First-principles data

| Compound | Symmetry | System | Method | Remark | Result |
|---|---|---|---|---|---|
| orthorhombic Ag2MgSe2SnTe2 | Fmm2, No. 42 | - | LAK | doubtful | hole effective mass (harmonic mean over directions) 0.559 mₑ |
| tetragonal Au4Pt5 | I4/mmm, No. 139 | V_Pt⁰ (next to 6 Au and 6 Pt), supercell of 27 atoms, under platinum-rich conditions | MACE-MPA-0 (machine-learned potential) | - | E_f 0.63 eV |